First-principles data

formula  space group  case  functional  result
NiAl3  Pmmm  -  r2SCAN  DOS near EF (about ±0.4 eV) 0.375 states/eV per atom
SrNiH₆(112̄0) surface  No. 166  4.7 Å slab  HSEsol+SOC  valence band maximum below the vacuum level 6.43 eV